DFT results

Within PBEsol, rhombohedral Zn₈BS₉ (R3m) (well-separated dopants) (remark: doubtful) is found to have an energy of the pair relative to the two isolated defects of -0.277 eV.
Within PBEsol, a (101)-cut slab of Ta₂Al (about 10 Å thick, with gallium in place of the outermost aluminum) is found to have a mean distance to the closest neighbouring atom of 2.638 Å, a distance between the outermost atomic planes of 8.400 Å and a distance from a substituent to the closest unsubstituted atom of the slab of 2.627 Å.
Cd at the Zr position (6-fold site) in Zr₃AlC₂ MAX phase (1/18 substitution) was studied in vdW-DF3-opt1, where its density of states within about 0.4 eV of the Fermi energy equals 0.347 states/eV per atom.
C at the Ge position in orthorhombic Si₂GeSn (Ama2) (1/8 substitution) was studied in PBEsol, where its energy of substitution equals 1.72 eV.
Within HSE06, Ti5PdSb2 (I4/mcm) is found to have a density of states within about 0.4 eV of the Fermi energy of 0.829 states/eV per atom.
Within mBJ, orthorhombic CaAg₂SiS₄ (I222) is found to have a threshold energy for strong absorption (10 per micrometer) of 3.337 eV, a reflectance at 589 nm of 17.40 %, a real part of the complex refractive index at 589 nm of 2.431, a k at 589 nm of 0.006, a real part of the complex refractive index at 193 nm of 2.179 and a k at 193 nm of 1.278.
Cu was studied in r2SCAN, where its lattice parameter a equals 3.580 Å. Measurements on it find a = 3.607 Å (face-centered cubic, 293 K, printed as angstrom, possibly old kX scale).
A neutral vacancy on the Co sublattice in cubic ScHfCo₄ (F4̄3m) (24 atoms per supercell) was studied in PBEsol, where its density of states within about 0.4 eV of the Fermi energy equals 1.211 states/eV per atom, its spin polarization near the Fermi level equals -25.35 %, its net spin magnetisation per cell equals 8.184 Bohr magnetons and its maximum site-projected spin moment equals 0.690 Bohr magnetons.
A neutral vacancy on the Rh sublattice (site 1 of 3) in orthorhombic Sr₃Rh₈B₆ (Fmmm) (34 atoms per supercell) was studied in r²SCAN+SOC, where its density of states within about 0.4 eV of the Fermi energy equals 0.280 states/eV per atom.
A neutral vacancy on the Au sublattice in cubic AgAuSn (F4̄3m) (24 atoms per supercell) was studied in r²SCAN+D3(BJ), where its density of states within about 0.4 eV of the Fermi energy equals 0.376 states/eV per atom.
A neutral Cu interstitial in monoclinic CaMgF₄ (C2/c) (24 atoms per supercell) was studied in r²SCAN+D3(BJ), where its net spin magnetisation per cell equals 1 Bohr magnetons and its maximum site-projected spin moment equals 0.146 Bohr magnetons.
Within r²SCAN+SOC, Bi at the Sn position (next to 2 S and 4 Te) in monoclinic TiSn₃S₄Te₄ (C2) (1/6 substitution) (remark: doubtful: it includes the strain energy of another functional's geometry) is found to have an energy of substitution of 0.40 eV.